We ran HSE06 on an O vacancy near the interface of SiO$_{2}$ on polar Al$_{0.25}$Ga$_{0.75}$N surfaces (4.4 Å into the amorphous SiO2 from interface 1, the metal face, (0001), of Al0.25Ga0.75N against SiO2, at a site bonded to 2 Si) (remark: one site in one model; shallow levels aren't counted; includes a wider rearrangement of the stack) and found that its preferred charge state in the p-type limit (Fermi level at the Al$_{0.25}$Ga$_{0.75}$N VBM) is 2 e and its stable charge state at the CBM of Al$_{0.25}$Ga$_{0.75}$N is 0.00 e.